Computed values

amorphous InGaZnO4 of low density (4.75 g/cm³), O atom (bonded to 2 In and 1 Zn; to 2 In and 2 Zn without the defect; 2.31 Å from the defect) at an O vacancy (charge +2; the missing O was bonded to 2 In and 1 Ga; nearest metals In at 2.1 Å, In at 2.3 Å, Ga at 2.7 Å, Ga at 3.3 Å and Ga at 3.9 Å)
functional: HSE06 on r2SCAN geometries
remark: such values missed their lab check; a learned potential made the glass
¹⁷O quadrupole coupling constant (C_Q): 4.11 MHz